DFT results

| formula | symmetry | case | functional | maximum local spin moment [μ_B] | largest magnitude of the atomic orbital moment μL [μ_B] |
|---|---|---|---|---|---|
| monoclinic CuNiGe3O8 | Cm, No. 8 | -2.25% biaxial strain in the (100) plane | PBEsol+SOC | 1.572 | 0.202 |